Calculated properties

When AgVNO₅ (C2/m) is calculated with r²SCAN+U+rVV10, the mean atomic volume is 12.3 Å^3/atom. We ran r2SCAN on TaV₄B₄ (I4/mmm) and found that its mean atomic volume is 10.3 Å^3/atom. We ran r²SCAN+rVV10 on BiSc₂AlTe₅ (Pm) and found that its mean atomic volume is 32.7 Å^3/atom. When Mn2Au2O5 (P21/m) is calculated with r²SCAN+U, the mean atomic volume is 12.3 Å^3/atom. We ran r2SCAN on Ru₂WO₆ (P2₁/c) and found that its mean atomic volume is 10.7 Å^3/atom. We ran r²SCAN+rVV10 on SiB₂O₅ (C222₁) (no spin) and found that its mean atomic volume is 11.4 Å^3/atom. We ran r²SCAN+rVV10 on LaScC2 (C2/m) and found that its mean atomic volume is 17.7 Å^3/atom. When LaPtNbO₆ (P2₁/m) is calculated with r2SCAN, the mean atomic volume is 12.9 Å^3/atom. When Nb2Cu2B (P4/mbm) is calculated with r2SCAN, the mean atomic volume is 13.0 Å^3/atom. When BaLa₃As₃S (P2/m) is calculated with r2SCAN, the mean atomic volume is 30.6 Å^3/atom. We ran r2SCAN on PbTi₁₁N₁₁ (P4/nmm) (no spin) and found that its mean atomic volume is 10.8 Å^3/atom. When AuTaWTe₅ (C2/m) is calculated with r²SCAN+rVV10, the mean atomic volume is 27.5 Å^3/atom. We ran r²SCAN+U on Lu₂Mn₂O₅ (Pnnm) and found that its mean atomic volume is 13.1 Å^3/atom. We ran r²SCAN+U on CaFeScO₄ (Pnma) and found that its mean atomic volume is 11.2 Å^3/atom. We ran r²SCAN+U on lanthanum nickel manganite (P2₁/c) and found that its mean atomic volume is 11.7 Å^3/atom. We ran r2SCAN on BaCo₂O₄ (Cmc2₁) and found that its mean atomic volume is 15.0 Å^3/atom. When CsNa₃TiSe₄ (P-43m) is calculated with HSEsol, the mean atomic volume is 37.1 Å^3/atom. When Sc4Si (P-1) is calculated with r2SCAN, the mean atomic volume is 22.1 Å^3/atom. We ran r2SCAN on Cs₂Au₂Sn (P4₂/mmc) and found that its mean atomic volume is 42.6 Å^3/atom. When Mn₇Co₁₁C₂ (P4₂/m) is calculated with r2SCAN, the mean atomic volume is 11.3 Å^3/atom. When AlZr₃N₅ (C2/m) is calculated with r2SCAN, the mean atomic volume is 12.8 Å^3/atom. When Sb₂SiS₆ (P2/c) is calculated with r²SCAN+rVV10, the mean atomic volume is 25.7 Å^3/atom. We ran r²SCAN+rVV10 on Y₂TaPdS₆ (P2₁/c) and found that its mean atomic volume is 20.2 Å^3/atom. When MnGaB (I4/mmm) is calculated with r2SCAN, the mean atomic volume is 11.6 Å^3/atom. When Ra4ThMo2O12 (R-3m) is calculated with r2SCAN, the mean atomic volume is 15.9 Å^3/atom. We ran r2SCAN on V₂ZnSi₃ (C2) and found that its mean atomic volume is 12.8 Å^3/atom. When ZnTa₂N₄ (R-3) is calculated with r2SCAN, the mean atomic volume is 15.1 Å^3/atom. When MgBe2H6 (C2/c) is calculated with r2SCAN, the mean atomic volume is 9.0 Å^3/atom. When Sr₂Ca₂MnTiGe₂O₁₂ (P1) is calculated with r2SCAN, the mean atomic volume is 10.9 Å^3/atom. When NaBa2B17C (P4mm) is calculated with r2SCAN, the mean atomic volume is 10.6 Å^3/atom. We ran r2SCAN on YMgFe₂ (Pmma) and found that its mean atomic volume is 20.2 Å^3/atom. When CoBi₃ (P2₁/c) is calculated with r²SCAN+rVV10, the mean atomic volume is 26.1 Å^3/atom.